## bond scission in Mo(C6H6)(CO)3* to give Mo(C6H6)(CO)2* and CO* on Mo(110) with a pre-existing C6H6 adlayer of density 1.7 nm⁻², surface cell area 1.75 nm²
optB88-vdW//rev-vdW-DF2 results
remark: the same calculation in rev-vdW-DF2 missed its lab check on clean surfaces' barriers; the barrier may be too high, as the path starts above the reactants' lowest state; the clean surface's value is doubtful
transition-state destabilisation relative to the clean surface, both energies referenced to the gas (positive = less stable): 0.07 eV

## formation of CHOH* and O* from HCOOH* on the Rh(111) slab with Cp preadsorbed at a surface density of 1.9 nm⁻², surface cell area 1.57 nm²
RPBE//rev-vdW-DF2 results
remark: the clean surface's cell may differ in width
transition-state destabilisation relative to the clean surface, both energies referenced to the gas (positive = less stable): 0.06 eV

## reaction SiH4* + I* → SiH3* + HI* on Si-terminated NbSi2(10-12) precovered with 5.2 I per nm², surface cell area 1.53 nm²
rev-vdW-DF2 results
remark: this method missed its lab check on clean surfaces' barriers; the barrier may be too high, as the path starts above the reactants' lowest state; the layer rearranges into a higher form than its reference, and a lower one may exist
transition-state destabilisation relative to the clean surface, both energies referenced to the gas (positive = less stable): 1.38 eV

## *IrF6 → *IrF5 + *F on CO*-precovered Ir(211), 7.3 CO* nm⁻², surface cell area 1.09 nm²
optB88-vdW//rev-vdW-DF2 results
remark: the same calculation in rev-vdW-DF2 missed its lab check on clean surfaces' barriers; the layer has a lower arrangement that the search missed; the barrier may be too high, as the path starts above the reactants' lowest state; the layer rearranges into a higher form than its reference, and a lower one may exist; it binds differently on the clean surface
transition-state destabilisation relative to the clean surface, both energies referenced to the gas (positive = less stable): 0.93 eV